Calculated properties

At the RPBE//r2SCAN+rVV10 level, the reaction H* + H* → H2(g) (recombinative desorption) at two neighbouring top atoms (Ga-H and Ga-H) on Al₀.₂₅Ga₀.₇₅N(0001) surface with hydrogen adatoms (H on three top atoms in four, 1.04 nm² cell) (remark: not checked against measurements; one random arrangement of the alloy) shows an overall reaction energy, products separated of 1.98 eV, a reaction energy ΔE before by-product desorption, products adsorbed of 2.00 eV and an energy required to desorb the gaseous product of -0.02 eV.
According to transition-state theory on rev-vdW-DF2//r2SCAN+rVV10, dichlorobis(cyclopentadienyl)hafnium adsorbed on a full inhibitor layer of aniline (bound by aniline → C6H6N* + ½ H2; 5.4 per nm²) on clean copper (111) surface (1.48 nm² cell, gas at 10 Pa) (remark: not checked against measurements; with estimated vibrations) has a lg θ_eq for molecular adsorption at 250 °C, with no reactions considered of -10.6.
At the optB86b-vdW level, an antiparallel PtSe₂ homobilayer switching from AbC AcB to AbC BaC stacking by interlayer sliding (under a vertical pressure of 4 GPa, sites lettered from the bottom, anions in capitals) (remark: not checked against measurements; sensitive to the choice of valence shells) shows an energy per unit length of a shear soliton (FK model) of 1.354 eV/nm, a tensile domain-wall energy per unit length in the FK model of 2.258 eV/nm and a width of a tensile stacking boundary according to the Frenkel-Kontorova model of 3.02 nm.
At the optB86b-vdW on r2SCAN geometries level, vacancy-mediated migration of Al in cubic tantalum monocarbide (Fm3̄m, #225) (on C's site, paired with a vacancy of C) (remark: not checked against measurements; activation energies built on it missed their lab check) shows an E_m (3D) of 2.34 eV and a peak energy of the highest impurity–vacancy exchange step, measured from the most strongly bound impurity–vacancy pair of 2.24 eV.